Calculated properties

Compound, Space group, System, Functional, Remark, Electron effective mass m* [m0]
anosovite-type Ta3N5, -, -1.2% biaxial strain in the (001) plane, DFT (PBE), -, 0.39
ScNbO4, Cmmm, -, mBJ, -, 0.95
Sr3Bi2O8, R-3m, -, DFT (PBE), -, 0.28
InSe, -, "two-dimensional structure, +2% uniaxial strain along a shortest lattice vector", rSCAN, -, 0.32
In3AlO6, R3, -, DFT (PBEsol), -, 0.21
Tl3AsSe2S, Cm, "+2.25% biaxial strain in the (001) plane, other dimensions held", DFT (PBEsol), -, 0.30
K2SeBr6, Fm-3m, -, DFT (PBE), -, 0.39
WSSe, -, two-dimensional structure, vdW-DF-C09, doubtful, 0.48
YAl2N3, Cmc21, -, DFT (PBEsol), -, 0.59
CaMgAsI, Pmm2, -, DFT (PBEsol), -, 0.20
Cu2GaAlO4, P-3m1, +1% uniaxial strain along [11-20], DFT (PBE), -, 0.55
BaSrZrSnO6, F-43m, -, DFT (PBEsol), -, 0.39